- C1 Ta2 [P-3m1, #164], Ga impurity, rich limits set by the pure elements or spontaneous vacancies, ignoring other compounds: RPBE on r2SCAN geometries (remark: the same calculation in r2SCAN missed its lab check) Q (V_Ta mechanism, equilibrium, Ta-rich, from the most stable site) 7.93 eV, equilibrium activation energy for diffusion by the Ta vacancy mechanism, relative to its most stable site (C-rich limit) 6.94 eV
- Ru [P6_3/mmc, #194], F-H complex (off-center substitutional F at the Ru site, interstitial H), 96-site supercell, 2.04 Å apart, sharing no host neighbours, F beside 4 Ru, H beside 3 Ru: r²SCAN d_min(H-Ru) 1.81 angstrom
- the aqueous oxidation of the Si-Si bond of SiF-Si at a corner of a ten-atom cage cut from silicon and capped with H, as on a (111) face (a cluster model of silicon) by H2SO5, 3 further explicit waters, etchant at 1 mol/L, its parts already together, one-step oxidation: LC-ωPBE-D3(BJ)/SMD//B3LYP-D4 (remark: this method missed its lab check; the change with temperature is unreliable) per-bond log10 TST rate (rate in s⁻¹) for 1 M preassociated etchant at T = 80 °C -7.7, per-bond log10 TST rate (rate in s⁻¹) for 1 M preassociated etchant at T = 130 °C -6.4
- the gas-phase reaction In(CF3)3 → In(CF3)2 + CF3: a collision-limit estimate on ωB97M-V//PBE0-D3(BJ) (remark: not checked against measurements) upper-limit estimate of log10(k∞ / s⁻¹) at T = 200 °C -7.7, upper-limit estimate of log10(k∞ / s⁻¹) at T = 300 °C -3.0, upper-limit estimate of log10(k∞ / s⁻¹) at T = 400 °C 0.4
- clean InAs (111)B substrate with the (2×2) surface structure, reaction Ga(CH3)3(g) → Ga(CH3)2* + CH3* (dissociative adsorption) at two atoms of one trimer (bare As and bare As), 1.92 nm² cell: r2SCAN+rVV10 (remark: not checked against measurements) E_ads before reaction (negative = bound) -0.64 eV, reaction energy ΔE, separated reactants → product, at the most favorable site found -1.11 eV
- O vacancy with added N near the SiO2/Si(001) interface (model 3), 5.6 Å into the amorphous SiO2 from interface 1: r²SCAN (remark: one site in one model; shallow levels aren't counted) stable charge q for EV ≤ EF ≤ EC of Si -1 e
- Ir(CH2CHCHCH2)Cp adsorbed on Ir(111) precovered with 5.6 NH per nm², 1.61 nm² cell: rev-vdW-DF2 (remark: the layer has a lower arrangement that the search missed; the search may have missed a lower arrangement of the layer) maximum Ir–C bond distance in the adsorbate 2.26 angstrom, r_max(C–C), adsorbate-internal bonds 1.44 angstrom
- monoclinic HfO2, H in an interstitial position next to Ca substituting for Hf, charge 0, spin 1/2, about C1 symmetry, nucleus: O with 2 Hf at 2.07 to 2.12 Å, 1 O at 2.31 Å and 1 Ca at 2.48 Å, with the most spin: DD-PBE0 on HSE06 geometries (remark: this charge is never the stable one) isotropic hyperfine parameter a for ¹⁷O -51.8 MHz, uniaxial hyperfine constant b of the oxygen-17 nucleus (A∥ = a + 2b) -96.5 MHz, electric quadrupole interaction constant eQV_zz/h of O-17 -10.9 MHz, integrated spin magnetization in the atom's Voronoi volume 0.624 electrons
- TaAl3 [I4/mmm], D022 structure, under a constant hydrostatic pressure of 4 GPa, in tension along [001], other stresses relaxed, stress and strain counted from the hydrostatic state: GGA-PBEsol tensile Cauchy stress σ at a strain of 15% 30.6 GPa
- the gas-phase dissociative ionization e⁻ + Nb(iPr)Cl4 → Nb(iPr)Cl3 + Cl⁺ + 2 e⁻: r2SCAN-D4//ωB97X-D3(BJ) (remark: not checked against measurements) thermodynamic threshold energy at 0 K 16.38 eV
- Al vacancy in the near-interface region of SiO2 on polar-face Al0.25Ga0.75N, 1.4 Å into the Al0.25Ga0.75N from interface 2, the N face, (000-1), of Al0.25Ga0.75N against SiO2, at a site bonded to 4 N: HSE06 (remark: one site in one model; the defect moves or rebonds away from this site; this method missed its lab check) isotropic 14N hyperfine parameter at the most spin-polarized atom in charge state +4 30.6 MHz
- Pd2 Si1 [P-62m, #189], diffusion of interstitial W: PBEsol on r2SCAN geometries (remark: not checked against measurements; a lower, disordered structure isn't counted; the whole cell distorts, so it may depend on the cell's size) in-plane migration barrier, (001) plane 1.98 eV, migration barrier in all three dimensions 2.41 eV, solution energy at the highest saddle point, relative to bulk W 4.96 eV